Simulation summary

clean (0001) surface of ruthenium, reaction FC6H4NH2 → C6H5FN* + H* (by N-H scission), 10 Pa gas pressure, 1.01 nm² cell; transition-state theory on r2SCAN+rVV10 (remark: this method missed its lab check on sticking probabilities; with estimated vibrations); log10 of the prefactor of the reaction from the adsorbed state in s⁻¹ (250 °C): 13.3; log10 of the rate constant of the reaction from the adsorbed state in s⁻¹ (250 °C): 5.5
TiSi2 (space group Cmcm, No. 63), random substitution of silicon by titanium, concentration 18% on the silicon sublattice, 12.1 per 100 sites overall; r2SCAN on PBEsol geometries (remark: a cell changed shape, which a film might not allow); rough share of the projected density of states at the Fermi level (on Ti): 92 %; rough share of the projected density of states at the Fermi level (on Si): 8 %
clean TiN(100), reaction C6H6N* + H2O → aniline + OH* at a full inhibitor layer of aniline (bound by aniline → C6H6N* + ½ H2; 4.5 per nm²), 10 Pa gas pressure, 1.78 nm² cell; transition-state theory on rev-vdW-DF2//r2SCAN+rVV10 (remark: r2SCAN+rVV10 missed its lab check on layers' densities and losses); Arrhenius activation energy of the reaction from the adsorbed state (250 °C): 0.06 eV; log10 of the rate constant of the reaction from the adsorbed state in s⁻¹ (250 °C): 12.2; log10 of the reverse rate constant in s⁻¹ (250 °C): 11.0; Arrhenius activation energy of desorption of the gaseous product (250 °C): 1.47 eV; log10 of the rate constant of desorption of the gaseous product in s⁻¹ (250 °C): 4.5; log10 of the reaction probability per collision (250 °C): -1.2
corundum (Al2O3), As_Al defect, defect charge q = 0, orientation-averaged; r2SCAN + T-matrix and Boltzmann transport (remark: this method missed its lab check); threshold defect concentration (lowering the lattice thermal conductivity at 300 K by 10%): 2.6e+19 cm⁻³; threshold defect concentration (lowering the lattice thermal conductivity at 300 K by 50%): 4.7e+20 cm⁻³
amorphous SiO2 with 4.1 OH per 100 Å² of surface, MoCl5 adsorbed on a full inhibitor layer of methanesulfonic acid (bound by MeSO3H + OH* → CH3SO3* + H2O; 3.4 per nm²), less one molecule per cell,, 10 Pa gas pressure, 1.45 nm² cell; transition-state theory on r2SCAN+rVV10 (remark: not checked against measurements; one patch of a glass that a learned potential made; the slab has a lower form; with estimated vibrations); log10 of the equilibrium fractional coverage by the intact molecule, ignoring reactions (400 °C): -7.1
an O vacancy holding two H in amorphous In-Zn oxide (In:Zn = 1:2), mean over sites; HSE06 (relaxed in HSE06) (remark: a learned potential made the glass; not checked against measurements); lowest single-hop barrier (charge 0, H moves among the metals): 0.69 eV
a-InGaZnO4, O atom (bonded to 3 In and 1 Zn at 2.08 to 2.33 Å), sample 3, generated by quenching, no defect introduced; r2SCAN with semicore states (remark: such values missed their lab check; a learned potential made the glass); quadrupole coupling C_Q of ¹⁷O: 3.39 MHz
gas-phase reaction [In(OMe)]2 → 2 In(OMe); PBE0-D3(BJ) (remark: not checked against measurements); dissociation enthalpy at 298 K: 149.4 kJ/mol; reaction entropy at 298 K and 1 bar: 170 J/(mol K)
O-bound (ethylcyclopentadienyl)ruthenium fragment from the reaction of (EtCp)2Ru with surface O-H (byproduct EtCpH) on amorphous TiO2 having 4.1 OH per nm², reaction Ru(EtCp)* + H2 → RuH(EtCp)* + H* (with that H on an atom that held the fragment), A = 1.46 nm² per cell; rev-vdW-DF2//r2SCAN+rVV10 (remark: not checked against measurements; includes a rearrangement of the surface; one patch of a glass that a learned potential made; the adsorbed molecule has a nearly broken bond); activation barrier (from the adsorbed state): 0.60 eV
W2N (space group I41/amd, No. 141), cell and coordinates from the r²SCAN meta-GGA; PBEsol + Boltzmann transport with a constant mean free path (remark: the same calculation in r2SCAN missed its lab check; the lattice has imaginary phonons at 295 K in one or more functionals); apparent carrier density from the size of the mean Hall coefficient at 295 K: 3.17 ×10²² cm⁻³; Hall mobility at 295 K per nm of mean free path: 2.31 cm²/(V s)
Si3N4(0001) (β phase, NH2: 6.0 nm⁻², NH: 6.0 nm⁻²), Si atom (in Cl2Si; bonded to 2 Cl, and to N and Si of the surface) of reacted SiCl2 (turned into Cl2H2NSi (with NH2 from the slab, on Si)), adsorbed at an areal density of 0.67/nm²; PBEsol ΔSCF on r2SCAN+rVV10 geometries (remark: not checked against measurements; other products may be lower); core-level Si 2p3/2 binding-energy shift (relative to Si bonded to 2 Cl in gaseous SiCl2): -3.53 eV
Ni2Si (space group Pnma, No. 62), (001) slab, outer planes as cut: Ni/Si/Ni/Ni at depths of 0.0/0.6/1.0/1.9 Å, axes: 5.0 × 3.7 × 7.0 Å; rev-vdW-DF2 (remark: not checked against measurements); surface energy: 2.23 J/m²
an extra Co atom in amorphous HfO2, charge +3, Fermi level at mid-gap, mean over cells' lowest sites; DFT-r2SCAN (remark: not checked against measurements; a learned potential made the glass); solution energy (against bulk Co): 2.05 eV; solution energy (against a free Co atom): -2.58 eV
amorphous HfO2 with 6.7 OH per 100 Å² of surface, reaction SiMe2(tBu)(NMe2) → SiMe2(tBu)* + NMe2* (with further changes of bonds; SiMe2(tBu)(NMe2) = (tert-butyl)(dimethylamino)dimethylsilane), A = 1.19 nm² per cell; HSE06-D3(BJ)//r2SCAN+rVV10 (remark: r2SCAN+rVV10 missed its lab check on barriers; a lower path may exist; one patch of a glass that a learned potential made); activation barrier (from the adsorbed state): 2.14 eV; transition-state energy (relative to the separated reactants): 0.81 eV
wurtzite GaN, Mo_Ga defect, total magnetic moment 1 μB for q = +2 and 2 μB for q = +1; DFT-r2SCAN (remark: such values missed their lab check); relaxation energy (charge +2, from the geometry of charge +1): 0.56 eV; Huang Rhys factor (charge +2, from the geometry of charge +1): 9.1; effective phonon energy (charge +2, along the +2/+1 configuration coordinate): 55 meV; relaxation energy (charge +1, from the geometry of charge +2): 0.57 eV; Huang Rhys factor (charge +1, from the geometry of charge +2): 9.4; effective phonon energy (charge +1, along the +2/+1 configuration coordinate): 55 meV
Hf0.5Zr0.5O2:Nb,N (Pbcn, Nb cation fraction 6.25%, N anion fraction 3.12%), 0 GPa, Hf15Zr15Nb2O62N2 quasirandom supercell, single configuration; HSE06 on r2SCAN+rVV10 geometries (remark: not checked against measurements); calculated band gap (counting any defect levels): 4.84 eV